PBEsol+D3(BJ) run on cubic CdSnBi2 (Fm-3m), under 1.5 GPa pressure finished: near-Fermi-level density of states (DOS, window half-width ≈ 0.2 eV) = 0.568 states/eV per atom, Fermi velocity averaged over the Fermi surface = 8.776 10⁵ m/s
LDA run on monoclinic Pt3AgAu (Cm), Cm ordering finished: near-Fermi-level density of states (DOS, window half-width ≈ 0.4 eV) = 0.908 states/eV per atom
GGA-PBEsol run on orthorhombic carbon dioxide (C2221) (remark: doubtful) finished: harmonic mean of the directional hole effective masses = 2.253 m_e
LDA run on rhombohedral Sc2SbSe (R-3m) finished: second-order elastic constant C13 = 65.83 GPa, second-order elastic constant C33 = 129.5 GPa, second-order elastic constant C44 = 72.03 GPa, ν_H = 0.257, v_L (polycrystal) = 5.180 km/s, polycrystalline transverse sound velocity = 2.960 km/s
GGA-PBEsol run on monoclinic ordered In0.25Ga0.5Al0.25As (Pm) finished: V/N = 24.2 A^3/atom
r²SCAN run on C7H4NiO2S7 (C2/c), at 2 GPa finished: electron effective mass = 3.01 m_e
r²SCAN run on V4WCr3N4 (Amm2) finished: near-Fermi-level density of states (DOS, window half-width ≈ 0.4 eV) = 0.489 states/eV per atom
RS-DDH run on triclinic C4H5N3O2 (P1), under 3 GPa pressure finished: calculated VBM–CBM gap = 4.20 eV
AM05 run on tetragonal Rb2SI4 (I4/mmm) finished: lowest Γ-point phonon frequency excluding acoustic modes (imaginary reported as negative) = 22.71 cm-1
MACE-MPA-0 (machine-learned potential) run on cubic TiGa7 (Fm-3m), -0.5% (001) biaxial strain finished: V/N = 17.0 A^3/atom
r²SCAN run on chromium(III) oxychloride, two-dimensional crystal finished: largest on-site spin moment = 2.914 μB
optB86b-vdW+SOC run on tetragonal CaLaRu4Ge4 (P4/mmm) finished: calculated VBM–CBM gap = 0.00 eV
SCAN+rVV10 run on tetragonal FePt4AgGa2 (P4/mmm) (remark: not the ground state) finished: near-Fermi-level density of states (DOS, window half-width ≈ 0.2 eV) = 0.367 states/eV per atom, spin polarization near the Fermi level = -38.33 %, largest on-site spin moment = 3.308 μB
r2SCAN+D3(BJ) run on monoclinic PtV2S6 (C2/m), uniaxial strain ε = +1% along [010] finished: maximum distance from V to its first-shell neighbors = 2.473 Å, mean transverse normal strain = -0.170 %
EAM (force field) run on Co3PtNi2 (P3m1) (remark: without LO-TO splitting) finished: highest-frequency Γ mode without LO–TO splitting = 306 cm-1
LDA run on monoclinic ordered CuInTe1.5S0.5 (C2), uniaxial strain ε = +0.8% along [001] (remark: doubtful: the gap is so narrow that the bands may be crossed or inverted) finished: calculated VBM–CBM gap = 0.09 eV
r²SCAN run on orthorhombic PbSn2ZnTe4 (Pmm2), under 1.5 GPa pressure finished: lattice constant a = 4.359 Å, lattice constant b = 6.269 Å, c = 8.909 Å, density = 6.960 g cm⁻³, ⟨d_NN⟩ = 2.970 Å, shortest Te nearest-neighbour distance = 2.700 Å
r²SCAN run on ZnIn2SnN4 (Pm), on the lattice of ZnGa2SnN4 finished: calculated minimum vertical band gap = 0.159 eV
PET-OMat-S (machine-learned potential) run on orthorhombic TaRh2 (Immm), in the TaPd2 lattice finished: compression modulus = 201 GPa
LDA run on SnPb4S3Se2 (I4/mmm) finished: V/N = 26.2 A^3/atom
GAM run on tetragonal ordered SnS0.5Se0.5 (P-4m2) (remark: doubtful: it relaxed to a cell whose proportions differ from the given one's by over 8%) finished: formation energy from the elements = -0.06 eV atom⁻¹
r²SCAN run on monoclinic ordered Zn0.5Mg0.5Se (Cm), Pm ordering finished: V/N = 24.5 A^3/atom
HSE run on orthorhombic ZnPb3O4 (Amm2) finished: density = 7.950 g cm⁻³, ⟨d_NN⟩ = 2.211 Å, lattice constant a = 3.706 Å, lattice constant b = 9.431 Å, c = 8.976 Å
vdW-DF-cx run on tetragonal Sc3IrZn2 (P4/mmm) finished: V/N = 17.5 A^3/atom